Crystal, Case, Theory, Result
the transition state of the gas-phase protolysis HfCl4 + (CH3)2NNH2 → Hf(CH3N(CH3)NH)Cl3 + HCl, singlet path, ωB97X-D3(BJ), length of the developing hydrogen–chlorine bond 1.34 angstrom; Mayer's bond order for the nascent hydrogen-chlorine bond 0.83
transition state for the protolysis reaction Ti(CH3)Cl3 + CH3CH(CH3)OH → Ti(CH3CH(CH3)O)(CH3)Cl2 + HCl in the gas phase, reaction path with spin multiplicity 1, ωB97X-D3(BJ), length of the developing hydrogen–chlorine bond 1.45 angstrom; Mayer's bond order for the nascent hydrogen-chlorine bond 0.64
the product complex of the gas-phase protolysis RhCl3 + HBr → RhBrCl2 + HCl, singlet, ωB97X-D3(BJ), r(H–Cl) for the bond made in the reaction 1.30 angstrom; H-Cl Mayer bond order (bond formed by the reaction) 0.91
transition state for the protolysis reaction InCl3 + CH3C(O)OH → In(CH3C(O)O)Cl2 + HCl in the gas phase, reaction path with spin multiplicity 1, ωB97X-D3(BJ), length of the developing hydrogen–chlorine bond 1.32 angstrom; Mayer's bond order for the nascent hydrogen-chlorine bond 0.87